Computed values

Q: What does PBEsol give for As1 C4 Hf1 Nb2 Ti2 (P6_3/mmc) (rich: C)?
A: The surface energy of the easiest face's energetically favored termination at the upper limit of the C chemical potential is 1.14 J/m² and the WF of the most easily formed facet in its most stable termination at the carbon-rich chemical potential limit is 5.39 eV.

Task: estimate the r²SCAN result for As1 C3 Hf2 Ti2 (P6_3/mmc) (rich: C).
Answer: surface energy of the easiest face's energetically favored termination at the upper limit of the C chemical potential 1.11 J/m² and WF of the most easily formed facet in its most stable termination at the carbon-rich chemical potential limit 5.28 eV

Q: What does r²SCAN give for C3 N3 Ta5 (Cmcm)?
A: The surface energy of the easiest face's energetically favored termination at the upper limit of the C chemical potential is 0.71 J/m² and the Φ for the most stable face and termination at the C-rich extreme is 5.60 eV.

Q: What does r²SCAN give for Ta2C3 (R-3m) (rich: C)?
A: The surface energy of the easiest face's energetically favored termination at the upper limit of the C chemical potential is 1.34 J/m² and the WF of the most easily formed facet in its most stable termination at the carbon-rich chemical potential limit is 4.00 eV.

Q: What does r²SCAN give for B4 C5 Ta6 (C2/m) (rich: C)?
A: The surface energy of the easiest face's energetically favored termination at the upper limit of the C chemical potential is 1.36 J/m² and the WF of the most easily formed facet in its most stable termination at the carbon-rich chemical potential limit is 6.41 eV.

Task: estimate the r²SCAN result for C2 Ir1 W3 (P-6m2) (rich: C).
Answer: surface energy of the easiest face's energetically favored termination at the upper limit of the C chemical potential 2.45 J/m² and WF of the most easily formed facet in its most stable termination at the carbon-rich chemical potential limit 4.40 eV

Q: What does r²SCAN give for B2 C2 Hf1 Ta2 (P-6m2) (rich: C)?
A: The surface energy of the easiest face's energetically favored termination at the upper limit of the C chemical potential is 3.01 J/m² and the WF of the most easily formed facet in its most stable termination at the carbon-rich chemical potential limit is 6.32 eV.